DFT results

Crystal	System	Theory	Remark	Result
short-circuited Ru(0001)/Hf<sub>0.5</sub>Zr<sub>0.5</sub>O<sub>2</sub>(111)/Ru(0001) capacitor with a polar Pca2_1 film	6 cation planes thick, ordered alloy, hcp Ru strained to fit the film, abrupt single-domain model, polarization counted from cubic fluorite, with V in place of all the outermost cations and 1/2 O added for each outermost cation at its top interface, at the bottom electrode	PBEsol on r²SCAN+rVV10 geometries	the same calculation in r2SCAN+rVV10 missed its lab check; sensitive to spin; includes any change in the interface's bonding	electron barrier change ΔΦ<sub>n</sub> upon polarization switching (away from the electrode minus toward it) -0.16 eV
TiN/Al<sub>0.67</sub>Sc<sub>0.33</sub>N/TiN stack in short circuit ((0001)-oriented wurtzite film, Ti-terminated (111) electrodes)	8 cation planes thick, ordered alloy with zigzag chains of the rarer cation, rock-salt TiN strained to fit the film, abrupt single-domain model, with Nb in place of the metal of the electrode's first plane at its top interface, at the top electrode	PBEsol with a finer k-mesh on r²SCAN+rVV10 geometries	the same calculation in r2SCAN+rVV10 missed its lab check; the electrode is strained by up to 5.6%; includes any change in the interface's bonding	electron barrier change ΔΦ<sub>n</sub> upon polarization switching (away from the electrode minus toward it) -0.85 eV
short-circuited Mo(110)/wurtzite Al<sub>0.67</sub>Sc<sub>0.33</sub>N(0001)/Mo(110) capacitor	8 cation planes thick, ordered alloy with zigzag chains of the rarer cation, bcc Mo strained to fit the film, abrupt single-domain model, with 1 N removed and 1 O added for each outermost cation at its top interface, at the bottom electrode	RPBE on r²SCAN+rVV10 geometries	the same calculation in r2SCAN+rVV10 missed its lab check; includes any change in the interface's bonding	electron barrier change ΔΦ<sub>n</sub> upon polarization switching (away from the electrode minus toward it) -0.57 eV
orthorhombic (Pca2_1) HfO<sub>2</sub>(001) ferroelectric capacitor with Ti-terminated TiN(111) electrodes at zero bias	8 cation planes thick, rock-salt TiN strained to fit the film, abrupt single-domain model, polarization counted from cubic fluorite, with 1/2 O added for each outermost cation at its top interface, at the top electrode	TASK on r²SCAN+rVV10 geometries	the same calculation in r2SCAN+rVV10 missed its lab check; includes any change in the interface's bonding	electron barrier change ΔΦ<sub>n</sub> upon polarization switching (away from the electrode minus toward it) 0.20 eV
orthorhombic (Pca2_1) Hf<sub>0.5</sub>Zr<sub>0.5</sub>O<sub>2</sub>(001) ferroelectric capacitor with Ti-terminated TiN(111) electrodes at zero bias	8 cation planes thick, ordered alloy, rock-salt TiN strained to fit the film, single domain, polarization counted from cubic fluorite, with Sn in place of all the outermost cations at its top interface, at the top electrode	r²SCAN+rVV10	this method missed its lab check; an interface reacted; includes any change in the interface's bonding	electron barrier change ΔΦ<sub>n</sub> upon polarization switching (away from the electrode minus toward it) 0.82 eV; effective screening length λ<sub>eff</sub> 0.084 Å
short-circuited Mo(110)/Hf<sub>0.5</sub>Zr<sub>0.5</sub>O<sub>2</sub>(001)/Mo(110) capacitor with a polar Pca2_1 film	8 cation planes thick, ordered alloy, bcc Mo strained to fit the film, abrupt single-domain model, polarization counted from cubic fluorite, with 1/2 H added for each outermost cation at its top interface, at the top electrode	TASK on r²SCAN+rVV10 geometries	the same calculation in r2SCAN+rVV10 missed its lab check; includes any change in the interface's bonding	electron barrier change ΔΦ<sub>n</sub> upon polarization switching (away from the electrode minus toward it) -0.46 eV
short-circuited Ru(0001)/ZrO<sub>2</sub>(001)/Ru(0001) capacitor with a polar Pca2_1 film	8 cation planes thick, hcp Ru strained to fit the film, abrupt single-domain model, polarization counted from cubic fluorite	LDA on r²SCAN+rVV10 geometries	the same calculation in r2SCAN+rVV10 missed its lab check; the electrode is strained by up to 5.5%; includes any change in the interface's bonding	electron barrier change ΔΦ<sub>n</sub> upon polarization switching (away from the electrode minus toward it) -0.43 eV
orthorhombic (Pca2_1) Hf<sub>0.5</sub>Zr<sub>0.5</sub>O<sub>2</sub>(001) ferroelectric capacitor with B-terminated ZrB<sub>2</sub>(0001) electrodes at zero bias	8 cation planes thick, ordered alloy, AlB2-type ZrB2 strained to fit the film, abrupt single-domain model, polarization counted from cubic fluorite	PBEsol on r²SCAN+rVV10 geometries	the same calculation in r2SCAN+rVV10 missed its lab check; includes any change in the interface's bonding	electron barrier change ΔΦ<sub>n</sub> upon polarization switching (away from the electrode minus toward it) -0.76 eV
a shorted capacitor of tetragonal (P4mm) PbZr0.5Ti0.5O3 (001) between Ni(001) electrodes	17 cation planes thick, ending in PbO, ordered alloy, fcc Ni strained to fit the film, single domain	LDA on r²SCAN+rVV10 geometries	the same calculation in r2SCAN+rVV10 missed its lab check; an interface reacted; includes any change in the interface's bonding	electron barrier change ΔΦ<sub>n</sub> upon polarization switching (away from the electrode minus toward it) 0.19 eV
a shorted capacitor of wurtzite AlN (0001) between TaC(110) electrodes	8 cation planes thick, rock-salt TaC strained to fit the film, abrupt single-domain model	r²SCAN+rVV10	this method missed its lab check; an electrode reconstructed; includes any change in the interface's bonding	electron barrier change ΔΦ<sub>n</sub> upon polarization switching (away from the electrode minus toward it) 0.10 eV; effective screening length λ<sub>eff</sub> 0.003 Å
short-circuited W(110)/Hf<sub>0.5</sub>Zr<sub>0.5</sub>O<sub>2</sub>(001)/W(110) capacitor with a polar Pca2_1 film	8 cation planes thick, ordered alloy, bcc W strained to fit the film, abrupt single-domain model, polarization counted from cubic fluorite	r²SCAN+rVV10	this method missed its lab check; includes any change in the interface's bonding	electron barrier change ΔΦ<sub>n</sub> upon polarization switching (away from the electrode minus toward it) -0.48 eV; effective screening length λ<sub>eff</sub> -0.035 Å
shorted Hf<sub>0.5</sub>Zr<sub>0.5</sub>O<sub>2</sub>-based FeCAP (Pca21 phase, (111) orientation) with Pt(111) electrodes	6 cation planes thick, ordered alloy, fcc Pt strained to fit the film, abrupt single-domain model, polarization counted from cubic fluorite, with 1/2 O added and 1/2 H added for each outermost cation at its top interface, at the bottom electrode	PBEsol on r²SCAN+rVV10 geometries	the same calculation in r2SCAN+rVV10 missed its lab check; an electrode reconstructed; includes any change in the interface's bonding	electron barrier change ΔΦ<sub>n</sub> upon polarization switching (away from the electrode minus toward it) 0.13 eV